Simulation summary

According to r2SCAN, tetragonal Co-Ni-Os-Pt compound CoNi2Os2Pt4 (I4/mmm, No. 139) (remark: the magnetic order is undecided) has a largest atomic magnetic moment of 2.21 μ_B, a magnetization of 0.47 T, an absolute spin polarisation at the Fermi level of 53 % and a lowest energy among non-FM spin configurations, referenced to FM of 2 meV per magnetic atom.

According to r2SCAN, a (100) slab of tetragonal TiCoGa4Ge (titanium cobalt gallium germanide) (P4/mmm, No. 123) (no spin) has a work function Φ of 4.44 eV.

At the r2SCAN level, the (001) monoclinic Ni-Pt compound Ni4Pt5 surface (C2/m, No. 12) shows a work function Φ of 4.80 eV.

According to r2SCAN+rVV10, a (10-17) slab of rhombohedral KGdO2 (potassium gadolinium oxide) (R-3m, No. 166) has a γ_surf of 0.86 J/m².

According to r2SCAN+rVV10, tetragonal Ta3Ir4Al2Sb3 (tantalum iridium aluminum antimonide) (P4/mmm, No. 123) has a G-modulus of 50 GPa and a Young modulus of 139 GPa.

At the RPBE level, a (100) slab of cubic Pb4Rh6O19 (lead rhodium oxide) (I23, No. 197) (slab: large) (remark: relaxed again to a volume 9% larger than its try's) shows a RPBE-calculated adsorption energy E_ads for OH of 1.10 eV.

According to r2SCAN+rVV10, orthorhombic Na2PdSe2 (sodium palladium selenide) (Cmc2_1, No. 36) has a computed energy band gap of 0.89 eV.

At the HSE06 level, monoclinic Ge5As4 (P2_1/m, No. 11) shows a computed minimum vertical gap between the valence and conduction bands of 1.94 eV and a computed SOC-corrected band gap of 1.85 eV.